Lu2GeSe in R-3m was studied in HSE06 hybrid DFT, where its calculated band gap equals 0.00 eV.
Within HSE06 hybrid DFT, TaMoIrRh in Pmmm (with the lattice vectors of WMoIrRh) is found to have a calculated band gap of 0.00 eV.
Within HSE12s, SnGeSSe3 in P3m1 (+2.4% (0001) biaxial strain, out-of-plane dimension fixed) is found to have a calculated band gap of 0.69 eV.
Within PBEsol+SOC, Ru2AlB2 in Cmmm (with the lattice vectors of Fe2AlB2) is found to have a calculated band gap of 0.00 eV.
TiNb5B3 in R3 (with the lattice vectors of TiNb5C3) was studied in r2SCAN meta-GGA, where its calculated band gap equals 0.00 eV.
ZrTa3 in Fm-3m (with the lattice vectors of TiTa3) was studied in DFT (PBEsol), where its calculated band gap equals 0.00 eV.
MnFe2Co3 in C2/m was studied in HSE06 hybrid DFT, where its calculated band gap equals 0.00 eV.
Within r2SCAN meta-GGA, Zn3CdBi in P21/m is found to have a calculated band gap of 0.00 eV.
Within HSE06 hybrid DFT, IGZO in R3m (biaxially strained by +3% in the (11-20) plane) is found to have a calculated band gap of 2.64 eV. Measurements on unstrained InGaZnO4 (phase not stated) find a band gap of 3.4 eV.
In2SeS in P2/m was studied in GW (G₀W₀@r²SCAN), where its calculated band gap equals 1.16 eV.
V3Ir2 in P4/mmm was studied in r2SCAN meta-GGA, where its calculated band gap equals 0.00 eV.
Within HISS, HfAgSi2 in P4/nmm is found to have a calculated band gap of 0.00 eV.